Computed values

formula, symmetry, functional, mass per unit volume [g/cm³], average distance from each atom to its closest neighbor [angstrom], a-axis length [angstrom], c [angstrom], mean Zr-site bond distance (CN = 4) [angstrom]
hexagonal TiZrC₂, "P6₃mc, #186", GGA-PBEsol, 5.265, 2.055, 3.667, 8.836, 2.208